First-principles data

ordered Sn0.5Ge0.5Se1.25S0.75, atomically thin sheet by LDA (remark: doubtful: the gap is so narrow that the bands may be inverted) => hole mass (harmonic mean over directions) 0.341 m_e
orthorhombic CsGeBrI2 (Pmm2, no. 25) by PBEsol => hole mass (harmonic mean over directions) 0.069 m_e
monoclinic ordered Ge0.2Si0.8 (C2/m, no. 12), +3% [010] uniaxial strain, lateral dimensions fixed by GFN1-xTB (tight binding) => hole mass (harmonic mean over directions) 0.277 m_e, energy relative to the unstrained cell 8.655 meV/atom, uniaxial stress, positive in tension 3.962 GPa
orthorhombic ordered W0.75Mo0.25Se2 (Pmm2, no. 25), +3% (010) biaxial strain by rev-vdW-DF2 => hole mass (harmonic mean over directions) 0.789 m_e, energy relative to the unstrained cell 23.61 meV/atom, mean in-plane stress, positive in tension 5.944 GPa
trigonal PbCdSe2 (P3m1, no. 156) by rSCAN (remark: doubtful) => hole mass (harmonic mean over directions) 0.636 m_e
trigonal ScGe2SbTe5 (P3m1, no. 156), -0.5% (10-10) biaxial strain by rev-vdW-DF2 => hole mass (harmonic mean over directions) 0.111 m_e, energy relative to the unstrained cell 0.396 meV/atom, mean in-plane stress, positive in tension -0.414 GPa
monoclinic In2GeSiO7 (Cm, no. 8), +1% (010) biaxial strain by PBEsol (remark: doubtful) => hole mass (harmonic mean over directions) 2.251 m_e
orthorhombic La3Si2N3O4 (Immm, no. 71) by revTPSS => hole mass (harmonic mean over directions) 0.916 m_e